Computed values

crystal, space group, functional, CBM effective mass [mₑ]
Fr1 I1 O6 Pt1, P312, r2SCAN, 1.80
Br8 Na6 Zn1, Fm3̄m, r²SCAN+rVV10, 0.46
CrSiO3, C2/c, r²SCAN+U, 2.60
As2 Ba1 Ca1 Zn1, Cmc2₁, r²SCAN+rVV10, 0.33
KN2SO2F5, P21/m, r²SCAN+rVV10, 4.20
suzukiite (BaVSi₂O₇), -, r²SCAN+U, 22.00
Bi1 Ge2 Li1 O6, C2/c, r2SCAN, 1.00
Mn1 O6 Po1 Ra1, P312, r2SCAN, 0.97